Computed values

Compound; Symmetry; Theory; Result
AlAgCl5; C2/m; r²SCAN+rVV10; "largest local moment 0.37 μB; μ_0M_s 0.00 T; magnetic energy difference ΔE = E_other − E_FM (lowest-energy other order) -7 meV per magnetic atom"
CeNaTe2; I4_1/amd; r²SCAN; largest local moment 1.04 μB
CrCO3; P21/m; r²SCAN+U; "largest local moment 3.15 μB; μ_0M_s 0.00 T; magnetic energy difference ΔE = E_other − E_FM (lowest-energy other order) -12 meV per magnetic atom"
RuFeSr2O6; P2_1/c; r²SCAN+U; "largest local moment 3.93 μB; μ_0M_s 0.00 T; magnetic energy difference ΔE = E_other − E_FM (lowest-energy other order) -61 meV per magnetic atom"
In7Au2Gd; I4/mmm; r²SCAN; "largest local moment 7.12 μB; μ_0M_s 0.34 T; unsigned degree of spin polarisation at E_F 2 %; magnetic energy difference ΔE = E_other − E_FM (lowest-energy other order) -12 meV per magnetic atom"
Mo3VO6; R3; r²SCAN; "largest local moment 1.36 μB; μ_0M_s 0.00 T; unsigned degree of spin polarisation at E_F 0.0 %; magnetic energy difference ΔE = E_other − E_FM (lowest-energy other order) -361 meV per magnetic atom"
La2Co17; R-3m; r²SCAN; "largest local moment 1.97 μB; μ_0M_s 1.33 T; unsigned degree of spin polarisation at E_F 69 %; magnetic energy difference ΔE = E_other − E_FM (lowest-energy other order) 92 meV per magnetic atom"
VMnSe2; P4/mmm; r²SCAN; "largest local moment 4.33 μB; μ_0M_s 0.00 T; magnetic energy difference ΔE = E_other − E_FM (lowest-energy other order) -112 meV per magnetic atom"